monoclinic Mn3Ge5Br16 (No. 12)
functional: r2SCAN
density: 4.18 g/cm³
energy above competing phases: 25 meV/atom
cohesive energy: 2.91 eV/atom

orthorhombic SrZnGe2 (No. 63)
functional: r2SCAN+rVV10
density: 5.69 g/cm³
energy above competing phases: 20 meV/atom
cohesive energy: 3.41 eV/atom
states at Fermi level: 0.25 per eV per atom

monoclinic Ge2TeS (No. 11)
functional: r2SCAN+rVV10
density: 5.26 g/cm³
energy above competing phases: 88 meV/atom
cohesive energy: 3.52 eV/atom

ZrTiAl (P63/mmc)
functional: r2SCAN
density: 4.96 g/cm³
energy above competing phases: 35 meV/atom
cohesive energy: 5.02 eV/atom
states at Fermi level: 0.93 per eV per atom